Simulation summary

Task: estimate the DFT (r2SCAN) result for MgPd5Ag4 (space group P4/mmm, #123).
Answer: average volume per atom 16.0 Å^3/atom

Task: estimate the hybrid DFT (HSE06) result for AuCuIn4 (space group P4/mmm, #123).
Answer: average volume per atom 22.5 Å^3/atom